Cl8Rb6V (space group Fm-3m, No. 225) | r²SCAN+U+rVV10 | atomic volume: 35.2 Å³ per atom